Task: estimate the SevenNet-l3i5+D3(BJ) (machine-learned potential) result for HfP2O6F2 (P-3m1).
Answer: modulus of rigidity (Hill average) 28.47 GPa, Young's modulus (Voigt–Reuss–Hill average) 67.81 GPa, elastic stiffness constant C11 158.7 GPa, elastic stiffness constant C12 53.75 GPa, elastic stiffness constant C13 14.39 GPa and elastic stiffness constant C33 17.70 GPa

Task: estimate the PET-MAD-S 1.6 (machine-learned potential) result for monoclinic LaY3Ni4O10 (lanthanum yttrium nickel oxide) (Pm).
Answer: modulus of rigidity (Hill average) 62.31 GPa, Young's modulus (Voigt–Reuss–Hill average) 164.7 GPa, highest zone-center phonon frequency of the computed cell 626.6 cm^-1, alloy formation enthalpy from the P42/m parent compounds La2Ni2O5 and Y2Ni2O5 10.03 meV atom⁻¹, Poisson's ratio (Hill) 0.322 and polycrystalline longitudinal sound velocity 6.171 km/s